First-principles data

Task: estimate the transition-state theory on r²SCAN+rVV10 result for the reaction [C2H3O2]* + Ru(tmm)(CO)3 → [C2H3O2]Ru(tmm)(CO)2* + CO (Ru(tmm)(CO)3 = tricarbonyl(trimethylenemethane)ruthenium) at a full inhibitor layer of acetic acid (bound by AcOH + OH* → C2H3O2* + H2O; 0.7 per nm²) on methylated amorphous SiO₂ as a model for SiOCH, with 2.8 Si–CH₃ nm⁻² and 1.4 OH nm⁻² (cell footprint 1.45 nm², gas pressure set to 10 Pa) (remark: not checked against measurements; an unconfirmed saddle; one patch of a glass that a learned potential made; the slab may have a lower form; with estimated vibrations).
Answer: log10 of the first-order pre-exponential factor for reaction of the adsorbed species in s⁻¹ at 250 °C 13.1 and log k (base 10, k in s⁻¹) for the surface reaction from the adsorbed state at 250 °C -7.0